Computed values

With LAK on r2SCAN geometries, we obtain for an O atom (neighbours Ga at 1.94 Å (which has 3 O), Ga at 1.94 Å (4 O), Zn at 2.17 Å (4 O), In at 2.27 Å (4 O); 2.7 Å from the defect) at an O vacancy holding one H (charge +1; as H on metal; the missing O was bonded to 1 In and 2 Ga; nearest metals Ga at 1.8 Å, Ga at 1.8 Å, In at 2.2 Å, Zn at 3.4 Å and In at 3.4 Å) in low-density a-InGaZnO$_4$ (ρ = 5.53 g/cm³) (remark: such values missed their lab check; a learned potential made the glass) a quadrupole coupling C_Q of ¹⁷O of -2.97 MHz and a field-gradient asymmetry η of 0.66.